Simulation summary

SnGeS3, two-dimensional crystal, biaxially strained in plane by +3%
functional: SCAN
computed band gap Eg: 2.22 eV

Zn3STe2 in C222
functional: HSE
formation enthalpy: -0.50 eV/atom

FeCo in R-3m
functional: rMS-RPBEl
net magnetization: 2.20 μ_B/atom
experiment: FeCo (Pm-3m): saturation moment per atom 2.4 μB (nearly complete atomic order)

Ru2N in I41/amd
functional: DFT-LDA
V/N: 10.9 Å³ per atom